{"formula": "4H-carborundum", "sg": "P6₃mc", "case": "W in an interstitial position, 4H polytype, charge +4", "xc": "r2SCAN", "Bader charge on a single C atom at 1.9 Å from the defect centre [e]": -1.91, "2-atom average of the C net atomic charge (Bader) at 2.2 Å from the defect center [e]": -2.52, "Bader charge on a single Si atom at 2.3 Å from the defect centre [e]": 2.52, "2-atom average of the C net atomic charge (Bader) at 2.3 Å from the defect center [e]": -2.56, "2-atom average of the Si net atomic charge (Bader) at 2.4 Å from the defect center [e]": 2.65, "2-atom average of the Si net atomic charge (Bader) at 2.5 Å from the defect center [e]": 2.66}